{"compound": "a-InGaZnO₄ obtained at a quenching rate of 270 K ps⁻¹", "system": "Ga atom (bonded to 4 O; to 5 O without the defect; 2.28 Å from the defect) at an O vacancy (charge +2; the missing O was bonded to 1 In, 2 Ga and 1 Zn; nearest metals Ga at 2.1 Å, In at 2.2 Å, Ga at 2.3 Å, Zn at 2.4 Å and Ga at 3.6 Å)", "method": "r2SCAN", "remark": "not checked against measurements; a learned potential made the glass; without the cell's charged background, about 0.2 eV higher per unit of positive charge; with the core hole its sign may differ", "initial-state chemical shift of the Ga 1s binding energy from its mean in the defect-free film [eV]": 0.38, "initial-state contribution to the Ga 1s binding energy shift, referenced to the same atom with no defect present [eV]": 0.47}